r2SCAN+rVV10//rev-vdW-DF2 gives the surface reaction AlBr2Cl* → AlBr2* + Cl* on the Al-terminated γ-TiAl(110) surface (remark: this method puts whole depositions too far uphill; the slab's lower magnetic state isn't used) a reaction energy for separately adsorbed reactants and products of 0.15 eV.
r2SCAN+rVV10 gives the reaction HfCp2Cl2 → Hf(C5H5)2Cl* + Cl* (HfCp2Cl2 = dichlorobis(cyclopentadienyl)hafnium) at a full inhibitor layer of acetylacetone (enol) (bound by Hacac → C5H7O2* + ½ H2; 2.7 per nm²) on clean (110) surface of tungsten (supercell area of 1.48 nm²) (remark: not checked against measurements; a product has no bond to the surface, and might desorb; other bonds change too; the inhibitors move aside, over an unknown barrier) a reaction energy from the separated reactants to the adsorbed products of -0.14 eV.
r2SCAN+rVV10//rev-vdW-DF2 gives the reaction SiCl3N(CH3)2* → N(CH3)2* + SiCl3* on Si/Ti-terminated C54-TiSi2(131) (axes a < b < c) (remark: not checked against measurements) a reaction energy for separately adsorbed reactants and products of -1.28 eV.
r2SCAN+rVV10//rev-vdW-DF2 gives the reaction Si2* → 2 Si* on Ni/Si-terminated NiSi(111) (remark: not checked against measurements; an adsorbate's atoms are at most weakly bonded to each other) a reaction energy for separately adsorbed reactants and products of -0.74 eV.
optB88-vdW//rev-vdW-DF2 predicts that the reaction cyclo[C(C(C)(CH))CHCHCCHCH]* → CHCHC(C(C)(CH))CHCHC* on Ru(10-11) (remark: not checked against measurements) has a reaction energy for separately adsorbed reactants and products of -0.27 eV.
RPBE//rev-vdW-DF2 gives the dissociation of adsorbed CO into adsorbed C and O atoms on Mo(110) with 12.5 preadsorbed CO per nm² (A = 1.12 nm²) (remark: not checked against measurements) a reaction energy for separately adsorbed reactants and products of -0.24 eV.
RPBE//rev-vdW-DF2 gives the reaction cyclo[CCCH2CHCHCHCHCH2]* → cyclo[CCCH2CHCHCHCHCH]* + H* on Al/Ir-terminated IrAl(110) (remark: not checked against measurements) a reaction energy for separately adsorbed reactants and products of 0.20 eV.
RPBE//rev-vdW-DF2 gives Co(PF3)_ads → Co_ads + PF3_ads on Co/Si-terminated CoSi(100) (remark: this method puts whole depositions too far uphill) a reaction energy for separately adsorbed reactants and products of -0.07 eV.